{"formula": "methylated amorphous SiO2 (a model of SiOCH), with 2.8 Si-CH3 and 1.4 OH per nm²", "case": "tricarbonyl(trimethylenemethane)ruthenium adsorbed, 1.45 nm² cell", "xc": "transition-state theory on rev-vdW-DF2//r2SCAN+rVV10", "remark": "not checked against measurements; one patch of a glass that a learned potential made; the slab may have a lower form", "log10 of the molecular desorption rate constant in s⁻¹ at 150 °C": 12.3}
{"formula": "amorphous Al2O3 with 7.2 OH per 100 Å² of surface", "case": "H2 adsorbed on a full inhibitor layer of butylphosphonic acid (bound by BuPO3H2 + OH* → PC4H10O3* + H2O; 5.4 per nm²), 1.11 nm² cell", "xc": "transition-state theory on r2SCAN+rVV10", "remark": "this method missed its lab check on layers' densities and losses; one patch of a glass that a learned potential made; the reference surface relaxed to a lower form; the slab has a lower form", "log10 of the molecular desorption rate constant in s⁻¹ at 350 °C": 13.0, "log10 of the molecular desorption rate constant in s⁻¹ at 450 °C": 12.9}